compound, symmetry, case, theory, remark, result
bare TiN(100), -, "bis(cyclopentadienyl)dihydridomolybdenum adsorbed on a full inhibitor layer of aniline (bound by aniline → C6H6N* + ½ H2; 4.5 per nm²), less one molecule per cell,, 1.78 nm² cell", transition-state theory on r2SCAN+rVV10, not checked against measurements; with estimated vibrations, log10 of the rate constant of molecular desorption in s⁻¹ (150 °C) 12.2
substitutional N at the O site with added H near the interface between amorphous Al2O3 and bixbyite In2O3(001), -, 2.5 Å into the bixbyite In2O3 from interface 1, HSE06, one site in one model; the passivant doesn't stay bonded at the defect, "net spin moment (charge state +4) 2 μB; largest Hirshfeld spin of one atom, on N (charge state +4) 1.07 μB"
gas-phase reaction Fe(iPr-amd)2 + H2O → Fe(OH)(iPr-amd) + HiPr-amd, -, "iPr-amd: N,N'-diisopropylacetamidinato", PBE0-D3(BJ), not checked against measurements, reaction enthalpy at 298 K 46.2 kJ/mol; reaction entropy at 298 K and 1 bar 67 J/(mol K)
zinc-blende GaP, F-43m, "F on P's site, charge +2, F relaxed off the site, no free-carrier scattering", PBEsol (partly with r2SCAN force constants) + T-matrix and Boltzmann transport, the same calculation in r2SCAN missed its lab check on dopants that give free carriers; the defect's scattering is probably a little low, lattice thermal conductivity at 300 K (1e17 defects/cm³) 95.3 W/(m K); lattice thermal conductivity at 300 K (1e18 defects/cm³) 85.4 W/(m K); lattice thermal conductivity at 300 K (1e19 defects/cm³) 56.9 W/(m K); lattice thermal conductivity at 300 K (1e20 defects/cm³) 26.0 W/(m K); lattice thermal conductivity at 300 K (1e21 defects/cm³) 9.59 W/(m K)
amorphous SiO2 with 4.1 OH/nm², -, "reaction O-H* + Mo(NtBu)2(NMe2)2 → O-Mo(NtBu)2(NMe2)* + HNMe2 (Mo(NtBu)2(NMe2)2 = bis(tert-butylimido)bis(dimethylamido)molybdenum) at a full inhibitor layer of bis(dimethylamino)dimethylsilane (bound by SiMe2(NMe2)2 + H* → SiC4H12N* + C2H7N; 2.1 per nm²), less one molecule per cell,, 1.45 nm² cell, gas at 10 Pa", transition-state theory on HSE06-D3(BJ)//r2SCAN+rVV10, "not checked against measurements; from a constrained structure, not a true saddle; one patch of a glass that a learned potential made; the reference layer relaxed to a lower form; the slab has a lower form; with estimated vibrations", "log10 of the net rate per site in s⁻¹, ignoring competing reactions (150 °C) -1.9; log10 of the net rate per site in s⁻¹, ignoring competing reactions (250 °C) -3.1; log10 of the net rate per site in s⁻¹, ignoring competing reactions (350 °C) -3.8"
"HfCp2Cl2 adsorbed on hydroxylated α-Al2O3(0001), with 15.3 bridging OH per nm²", -, "coverage 0.73 per nm², intact", HSE06-D3//r2SCAN+rVV10, not checked against measurements, adsorption energy (negative if bound) -1.17 eV
amorphous HfO2 with 6.7 OH/nm², -, "(cyclopentadienyl)tris(dimethylamido)hafnium adsorbed on a full inhibitor layer of butanethiol (bound by BuSH + OH* → C4H9S* + H2O; 3.3 per nm²), 1.19 nm² cell", transition-state theory on rev-vdW-DF2//r2SCAN+rVV10, not checked against measurements; one patch of a glass that a learned potential made; with estimated vibrations, log10 of the rate constant of molecular desorption in s⁻¹ (150 °C) 11.8
Al2SiO5 in non-crystalline form, -, "one N2 molecule, at one cell's lowest site, centred 2.71 Å from the nearest atom of the undisturbed glass, closest contact N to Al 2.34 Å, at rest", r2SCAN+rVV10, a learned potential made the glass, harmonic wavenumber of the guest with the glass held still (highest mode) 2490 cm-1; harmonic wavenumber of the guest with the glass held still (2nd highest mode) 260 cm-1; harmonic wavenumber of the guest with the glass held still (3rd highest mode) 240 cm-1; harmonic wavenumber of the guest with the glass held still (4th highest mode) 150 cm-1; harmonic wavenumber of the guest with the glass held still (5th highest mode) 100 cm-1; harmonic wavenumber of the guest with the glass held still (6th highest mode) 70 cm-1
gaseous Mo(MeCp)(CO)(NO), -, name: carbonyl(methylcyclopentadienyl)(nitrosyl)molybdenum, ωB97M-V//ωB97X-D3(BJ), -, change in the cation's energy on relaxing from the neutral's geometry -0.22 eV; change in the anion's energy on relaxing from the neutral's geometry -0.30 eV
WSi2, I4/mmm, "ruthenium diffusion via vacancies, on W's site, paired with a vacancy of W", r2SCAN, -, Bader charge of Ru (at the transition state) -0.75 e; magnetic moment of Ru (at the transition state) 0.0 μB; relaxation volume (at the transition state) 6.6 Å³; shortest Ru-Si distance (at the transition state) 2.54 Å; shortest Ru-W distance (at the transition state) 3.11 Å
pair of neutral Ge and Sr atoms in vacuum, -, "lowest electronic state found, spin-unrestricted", scalar-relativistic Hartree-Fock, unlike r2SCAN's, net number of unpaired spins (0.8 Å apart) 4; net number of unpaired spins (2 Å apart) 2
non-crystalline In-Zn oxide of metal composition In:Zn = 1:1, -, "In atom (neighbours O at 2.10, 2.16, 2.17, 2.20, 2.25 and 2.39 Å; nearest metal In at 3.01 Å; 2.65 Å from the defect) at interstitial H (charge 0; as H on metal; nearest metals Zn at 1.7 Å, In at 2.2 Å, Zn at 2.3 Å, In at 2.6 Å and Zn at 2.9 Å)", LAK on r2SCAN geometries, a learned potential made the glass; the structure isn't a minimum in HSE06; this form is never the stable one in HSE06, net s spin on the atom (in its PAW sphere) -0.003 electrons; net p spin on the atom (in its PAW sphere) -0.004 electrons; net d spin on the atom (in its PAW sphere) 0.000 electrons
"polar orthorhombic (Pca21) Hf0.5Zr0.5O2 with La on 3.12% of the cation sites, Ga on 3.12% of the cation sites and compensating vacancies on 1.56% of the O sites", -, "stress-free, one quasi-random Hf15Zr15LaGaO63 cell", HSE06, not checked against measurements, theoretical band gap (counting any defect levels) 5.10 eV
rutile SnO2, P42/mnm, "N on O's site next to a vacancy of O, in the lowest form on its migration path", HSE06, a rival form or path lies close; not checked against measurements, "lowest principal value of the elastic dipole (positive if it expands the crystal) (charge +1, Fermi level at the valence band top) -2.2 eV; middle principal value of the elastic dipole (positive if it expands the crystal) (charge +1, Fermi level at the valence band top) 6.8 eV; highest principal value of the elastic dipole (positive if it expands the crystal) (charge +1, Fermi level at the valence band top) 9.2 eV"
amorphous HfO2 on amorphous InGaZn4O7, -, Zn atom (bonded to 4 O at 1.94 to 2.05 Å; 5.9 Å into the amorphous InGaZn4O7 from the interface) in a stack, HSE06, one small model of the interface, intrinsic-atomic-orbital (IAO) charge of Zn (ground state) 1.46 e
"single W adatom on diamond(111), with one H on each top C atom", -, -, rev-vdW-DF2, the same calculation in r2SCAN+rVV10 missed its lab check on metal adatoms; a lower site between the capping atoms may have been missed, adsorption energy from the free atom (negative if bound) -0.403 eV